First-principles data

pair of neutral Zn and Sr atoms in vacuum, for the lowest-energy unrestricted determinant found | scalar-relativistic LDA (remark: unlike r2SCAN's) | Nα − Nβ at R = 0.25 Å 0.00 | Nα − Nβ at R = 2.4 Å 0.00 | Nα − Nβ at R = 2.6 Å 0.00